Calculations on monoclinic Y2BrF5 (P21/c) with GLLB-SC yield a calculated excess of the least direct gap over the band gap in GLLB-SC of 0.00 eV.

With GLLB-SC, we obtain for monoclinic Pb2CdO2I2 (C2/m) a calculated excess of the least direct gap over the band gap in GLLB-SC of 0.35 eV.